AlN(0001) with 75% NH2 and 25% NH3 on the top-layer Al sites, F atom (in ClF, which has no bond to the surface; bonded to Cl) of reacted ClF3 (split into ClF2 (with no bond to the surface) and F (on H)), at a coverage of 1.00/nm²
functional: r²SCAN+rVV10
remark: the slab has an unscreened polarization field; other products may be lower
bond length F-Cl: 1.75 Å
height above the adsorbate-free surface's top heavy atom: 2.8 Å